* In₅Y₃ (Cmcm), r2SCAN structure, axes b < a < c: r2SCAN with spin–orbit coupling + Boltzmann transport with a constant mean free path (remark: the same calculation in r2SCAN missed its lab check; the mean Hall coefficient's sign depends on the scattering that is assumed) ordinary low-field Hall coefficient RH for B ∥ a at 295 K (negative for electrons) 1.53 ×10⁻¹⁰ m³/C, weak-field ordinary Hall coefficient at 295 K with the magnetic field along the b axis -1.10 ×10⁻¹⁰ m³/C, initial slope dρ_H/dB of the ordinary Hall resistivity at 295 K for B ∥ c (negative if electron-like) 0.668 ×10⁻¹⁰ m³/C, orientation-averaged normal Hall coefficient at 295 K (low field, negative for n-type conduction) 0.364 ×10⁻¹⁰ m³/C
* Co₆MgGe₆ (P6/mmm), r2SCAN structure: LAK + Boltzmann transport with a constant mean free path (remark: the same calculation in r2SCAN missed its lab check; so anisotropic that a polycrystal's value can lie far from the mean) ordinary low-field Hall coefficient RH for B ∥ a at 295 K (negative for electrons) 4.57 ×10⁻¹⁰ m³/C, initial slope dρ_H/dB of the ordinary Hall resistivity at 295 K for B ∥ c (negative if electron-like) -8.40 ×10⁻¹⁰ m³/C, orientation-averaged normal Hall coefficient at 295 K (low field, negative for n-type conduction) 0.245 ×10⁻¹⁰ m³/C
* SnNi₃ (Pmmn), r2SCAN structure, axes a < c < b: r2SCAN + Boltzmann transport with a constant mean free path (remark: this method missed its lab check; the mean Hall coefficient's sign depends on the scattering that is assumed; the bands' parts of the mean Hall coefficient nearly cancel, so unequal scattering could change even its sign) ordinary low-field Hall coefficient RH for B ∥ a at 295 K (negative for electrons) -0.182 ×10⁻¹⁰ m³/C, weak-field ordinary Hall coefficient at 295 K with the magnetic field along the b axis -1.80 ×10⁻¹⁰ m³/C, initial slope dρ_H/dB of the ordinary Hall resistivity at 295 K for B ∥ c (negative if electron-like) 0.588 ×10⁻¹⁰ m³/C, orientation-averaged normal Hall coefficient at 295 K (low field, negative for n-type conduction) -0.465 ×10⁻¹⁰ m³/C
* molybdenum antimonide (Mo₃Sb₇) (Im3̄m), r2SCAN structure: PBEsol + Boltzmann transport with a constant mean free path (remark: the same calculation in r2SCAN missed its lab check) normal Hall coefficient at 295 K (low field, negative for n-type conduction) 1.39 ×10⁻¹⁰ m³/C